Calculated properties

| Crystal | Space group | Functional | Heat of formation [eV/atom] |
|---|---|---|---|
| Co₃TlInO₈ | Cm, #8 | r²SCAN | -1.28 |